| formula | space group | case | theory | result | experiment |
|---|---|---|---|---|---|
| Be4Ni3Al5O16 | C2/m | - | HSE06 | volume 8.2 Å³/atom | - |
| Cd2Zn5Fe2S10 | Pma2 | - | r2SCAN+rVV10 | density 4.14 g/cm³; energy above competing phases 53 meV/atom; cohesive energy 3.49 eV/atom | - |
| HfN | R-3m | (01-18) surface | r2SCAN | work function 2.79 eV | HfN (Fm-3m): work function = 3.7 eV |
| Ru₂AuYO₆ | No. 14 | - | r2SCAN | formation energy -1.64 eV/atom | - |
| GaGeSb | No. 51 | - | r2SCAN+rVV10 | formation energy -0.03 eV/atom | - |
| Sc2S5 | P-1 | - | r2SCAN+rVV10 | density 2.69 g/cm³; energy above competing phases 43 meV/atom; cohesive energy 4.94 eV/atom; states at Fermi level 0.04 per eV per atom | - |
| GaBAs₂ | No. 122 | - | r2SCAN | density 5.40 g/cm³; energy above competing phases 114 meV/atom; cohesive energy 3.87 eV/atom | - |
| NbYF₆ | No. 11 | - | r2SCAN+rVV10 | volume 14.6 Å³/atom | - |
| Al₂InBS₆ | No. 144 | - | r2SCAN | magnetic moment 0.00 μB/atom | - |
| (100) AlFe₃Ti₂ surface | No. 63 | - | r2SCAN | surface energy 2.39 J/m2 | - |
| SnAlN | No. 156 | - | r2SCAN+rVV10 | density 5.63 g/cm³; energy above competing phases 54 meV/atom; cohesive energy 5.07 eV/atom; states at Fermi level 0.15 per eV per atom | - |
| CrNiO₃ | No. 161 | - | r2SCAN+U | largest atomic moment 2.23 μB; magnetisation 0.99 T; size of the spin polarisation at Fermi level 100 %; lead of parallel spins over the best other order 42.8 meV per magnetic atom | - |
| PtRh₃Mn₄ | No. 139 | reaction: release_Mn | the RPA on a reaction (on r2SCAN's orbitals) | energy to give off solid Mn by the RPA 0.80 eV per Mn atom | - |
| IrCuO₂ | No. 166 | - | r2SCAN | density 11.33 g/cm³; energy above competing phases 161 meV/atom; cohesive energy 4.75 eV/atom; states at Fermi level 0.43 per eV per atom | - |
| ZnRb₂Sb₂Te₅ | No. 12 | - | HSEsol | calculated band gap 0.95 eV | - |
| PbFe2TeO6 | Cmc21 | - | r2SCAN+U | formation energy -1.46 eV/atom | - |
| BNH₃F₃ | No. 160 | - | r2SCAN+rVV10 | magnetic moment 0.00 μB/atom | - |
| Zn4CO | P1 | - | r2SCAN | magnetic moment 0.00 μB/atom | - |
| Mo₂ZnO₅ | No. 156 | - | r2SCAN+U | formation energy -1.86 eV/atom | - |
| Cu₃Y₂As₄ | No. 11 | - | r2SCAN+rVV10 | formation energy -0.77 eV/atom | - |
| CoFeO3 | R-3 | - | r2SCAN | formation energy -1.45 eV/atom | - |
| SnNi₈ | No. 139 | - | r2SCAN | volume 11.5 Å³/atom | - |
| Cu2CoSbO5 | P-1 | - | r2SCAN+U+rVV10 | density 6.36 g/cm³; states at Fermi level 0.096 per eV per atom | - |
| CoMgSb₆ | No. 47 | - | r2SCAN+rVV10 | calculated band gap 0.00 eV | - |